Calculated properties

r2SCAN predicts that the W(Hf)–Hᵢ center in ordered Hf₀.₅Zr₀.₅O₂ in #7 (total magnetization (μB): 2 for q = -1, 1 for q = -2, metastable minimum for q = -2) (remark: such energies were too low in their lab check) has a vertical excitation energy from the defect level to the CBM, initial charge state -2 of 1.68 eV.
HSE06 predicts that Fe(La) in hexagonal lanthanum sesquioxide in #164 (total spin moment of 6 μB in the +1 charge state and 5 μB in the 0 charge state) (remark: the host also self-traps holes; such energies were too low in their lab check) has an optical ionization energy (vertical) for hole detrapping from charge +1 of 1.84 eV.
r2SCAN gives Si(Al) in α-aluminum(III) oxide in #167 (total spin moment of 0 μB in the -1 charge state and 1 μB in the -2 charge state) (remark: it has rearranged away from the named sites; such energies were too low in their lab check) a vertical excitation energy from the defect level to the CBM, initial charge state -2 of 2.44 eV and a vertical emission energy for radiative capture of a hole by the defect in charge state -2 of 4.71 eV.
HSE06 gives the Vac(Hf)–Vac(O) center in baddeleyite-type hafnium(IV) oxide (on O bonded to 3 Hf at 2.08 Å on average, magnetization 0 μB per cell at charge -2 and 1 μB per cell at charge -3, not the lowest-energy form at charge -2) (remark: such energies were too low in their lab check) a vertical excitation energy from the defect level to the CBM, initial charge state -3 of 1.94 eV.
HISS gives Vac(S) in zinc-blende ZnS in #216 (total spin moment of 0 μB in the 0 charge state and 1 μB in the -1 charge state) (remark: such values missed their lab check) a vertical excitation energy from the defect level to the CBM, initial charge state -1 of 1.32 eV and a vertical emission energy for radiative capture of a hole by the defect in charge state -1 of 2.60 eV.
HSE06 predicts that the Ge(Si)–Hf(Si) center in β-trisilicon tetranitride in #176 (total magnetization (μB): 1 for q = -1, 0 for q = -2, metastable minimum for q = -2) (remark: one charge is never the lowest (negative U); such energies were too low in their lab check) has a vertical excitation energy from the defect level to the CBM, initial charge state -2 of 2.31 eV and a vertical emission energy for radiative capture of a hole by the defect in charge state -2 of 3.46 eV.
HISS predicts that Ti(Si) in sinoite (disilicon dinitride oxide) (total spin moment of 1 μB in the -1 charge state and 2 μB in the -2 charge state) (remark: one charge is never the lowest (negative U); such values missed their lab check) has a vertical excitation energy from the defect level to the CBM, initial charge state -2 of 1.48 eV and a vertical emission energy for radiative capture of a hole by the defect in charge state -2 of 5.95 eV.
DD-r²SCAN gives Co(Ti) in anatase (titanium(IV) oxide) (total magnetization (μB): 3 for q = +2, 2 for q = +1, metastable minimum for q = +2) (remark: the same atoms are lower as another defect; the host also self-traps holes; such values missed their lab check) an optical ionization energy (vertical) for hole detrapping from charge +2 of 1.85 eV.
HISS gives Oᵢ in MgO (magnesium monoxide) (total spin moment of 1 μB in the -1 charge state and 0 μB in the -2 charge state) (remark: one charge is never the lowest (negative U); such values missed their lab check) a vertical excitation energy from the defect level to the CBM, initial charge state -2 of 5.13 eV and a vertical emission energy for radiative capture of a hole by the defect in charge state -2 of 2.68 eV.
DD-r²SCAN gives Se on O's site in bixbyite In2O3 in Ia-3 (net spin 1 μB at charge +3 and 0 μB at charge +2, in a metastable form at charge +3) (remark: it has rearranged away from the named sites; one charge is never the lowest (negative U); the host also self-traps holes; such values missed their lab check) an optical ionization energy (vertical) for hole detrapping from charge +3 of 1.39 eV.
HISS predicts that Cl on O's site in monoclinic ZrO2 in P21/c (on the O site with 3 Zr neighbours at a mean 2.09 Å, net spin 1 μB at charge +2 and 0 μB at charge +1) (remark: one charge is never the lowest (negative U); the host also self-traps holes; such values missed their lab check) has an optical ionization energy (vertical) for hole detrapping from charge +2 of 2.40 eV.
HSE06 predicts that C(O) in rutile tin(IV) oxide (total spin moment of 0 μB in the 0 charge state and 1 μB in the -1 charge state) (remark: one charge is never the lowest (negative U); a lower electronic state was found; such energies were too low in their lab check) has a vertical excitation energy from the defect level to the CBM, initial charge state -1 of 1.58 eV and a vertical emission energy for radiative capture of a hole by the defect in charge state -1 of 1.29 eV.
HISS gives Au(Ga) in β-gallium sesquioxide in #12 (6-coordinate Ga site, mean Ga–O bond length 2.00 Å, spin-only moments 0 μB (charge 0) and 1 μB (charge -1)) (remark: such values missed their lab check) a vertical excitation energy from the defect level to the CBM, initial charge state -1 of 3.10 eV.
HISS predicts that the W(In)–Zn(Ga) center in InGaZnO₄ (indium gallium zinc oxide) in #10 (cation-ordered structure, In site coordinated by 6 O, average distance 2.19 Å, total magnetic moment 0 μB for q = +2 and 1 μB for q = +1) (remark: such values missed their lab check) has a vertical excitation energy from the defect level to the CBM, initial charge state +1 of 2.53 eV and a vertical emission energy for radiative capture of a hole by the defect in charge state +1 of 1.51 eV.
DD-r²SCAN gives Sb on Si's site next to interstitial C in diamond cubic Si in Fd-3m (net spin 1 μB at charge 0 and 0 μB at charge -1) (remark: such values missed their lab check) a vertical excitation energy from the defect level to the CBM, initial charge state -1 of 0.28 eV and a vertical emission energy for radiative capture of a hole by the defect in charge state -1 of 0.87 eV.
DD-r²SCAN predicts that B on Be's site in wurtzite BeO in P63mc (net spin 0 μB at charge +1 and 1 μB at charge 0) (remark: one charge is never the lowest (negative U); such values missed their lab check) has a vertical excitation energy from the defect level to the CBM, initial charge state 0 of 6.45 eV and a vertical emission energy for radiative capture of a hole by the defect in charge state 0 of 5.26 eV.
HSE06 gives the C(O)–Liᵢ center in alpha-quartz silicon(IV) oxide in #154 (total magnetization (μB): 1 for q = +2, 2 for q = +1, metastable minimum for q = +1) (remark: one charge is never the lowest (negative U); the pair isn't bound at some charges; such energies were too low in their lab check) a vertical excitation energy from the defect level to the CBM, initial charge state +1 of 6.01 eV and a vertical emission energy for radiative capture of a hole by the defect in charge state +1 of 1.81 eV.
HSE06 predicts that the Bi(Ge)–Oᵢ center in Ge (germanium) (total spin moment of 1 μB in the 0 charge state and 0 μB in the -1 charge state) (remark: one charge is never the lowest (negative U); the pair isn't bound at some charges; such energies were too low in their lab check) has a vertical excitation energy from the defect level to the CBM, initial charge state -1 of 0.67 eV, a vertical emission energy for radiative capture of a hole by the defect in charge state -1 of 0.12 eV and an optical ionization energy (vertical) for hole detrapping from charge 0 of 0.76 eV.
HSE06 gives As(Al) in AlN (aluminium nitride) (total spin moment of 0 μB in the 0 charge state and 1 μB in the -1 charge state) (remark: one charge is never the lowest (negative U); such energies were too low in their lab check) a vertical excitation energy from the defect level to the CBM, initial charge state -1 of 2.54 eV and a vertical emission energy for radiative capture of a hole by the defect in charge state -1 of 3.06 eV.
HSE06 gives N(B) in h-boron nitride (total spin moment of 0 μB in the 0 charge state and 1 μB in the -1 charge state) (remark: a lower electronic state was found; the same atoms are lower as another defect; such energies were too low in their lab check) a vertical excitation energy from the defect level to the CBM, initial charge state -1 of 2.68 eV and a vertical emission energy for radiative capture of a hole by the defect in charge state -1 of 2.87 eV.
DD-r²SCAN predicts that Re(W) in 2H-tungsten(IV) selenide (total spin moment of 0 μB in the +1 charge state and 1 μB in the 0 charge state) (remark: such values missed their lab check) has a vertical excitation energy from the defect level to the CBM, initial charge state 0 of 0.63 eV and a vertical emission energy for radiative capture of a hole by the defect in charge state 0 of 0.81 eV.
r2SCAN predicts that Sb on Y's site in cubic Y2O3 in Ia-3 (on the Y site with 6 O neighbours at a mean 2.28 Å, net spin 0 μB at charge 0 and 1 μB at charge -1, in a metastable form at charge -1) (remark: one charge is never the lowest (negative U); such energies were too low in their lab check) has a vertical excitation energy from the defect level to the CBM, initial charge state -1 of 2.31 eV.
DD-r²SCAN predicts that a vacancy of O in ceria (CeO2) in Fm-3m (net spin 1 μB at charge +1 and 2 μB at charge 0) (remark: such values missed their lab check) has a vertical excitation energy from the defect level to the CBM, initial charge state 0 of 1.09 eV and a vertical emission energy for radiative capture of a hole by the defect in charge state 0 of 2.51 eV.
DD-r²SCAN gives Ru(Zn) in ZnO (zinc monoxide) (total spin moment of 5 μB in the +1 charge state and 4 μB in the 0 charge state) (remark: such values missed their lab check) a vertical excitation energy from the defect level to the CBM, initial charge state 0 of 1.53 eV and a vertical emission energy for radiative capture of a hole by the defect in charge state 0 of 1.82 eV.